When the reaction O-H* + Ru(EtCp)2 → O-Ru(EtCp)* + EtCpH (Ru(EtCp)2 = bis(ethylcyclopentadienyl)ruthenium) at a full inhibitor layer of (dimethylamino)trimethylsilane (bound by SiMe3(NMe2) + H* → SiC3H9* + C2H7N; 2.5 per nm²), less one molecule per cell, on α-cristobalite SiO2(101) surface with a single-silanol density of 4.9 nm⁻² (1.63 nm² cell, gas at 10 Pa) is calculated with transition-state theory on r2SCAN+rVV10 (remark: not checked against measurements; from a constrained structure, not a true saddle; with estimated vibrations), the Arrhenius activation energy of the surface reaction starting from the adsorbed state at 250 °C is 2.42 eV, the lg(A/s⁻¹) for the forward reaction of the adsorbed reactant, T = 250 °C is 11.1, the decadic logarithm of the rate coefficient in s⁻¹ for reaction out of the adsorbed state at 250 °C is -12.2, the log10 of the backward rate constant (s⁻¹) at 250 °C is 4.4 and the log10 of the reaction probability per surface collision at 250 °C is -23.4.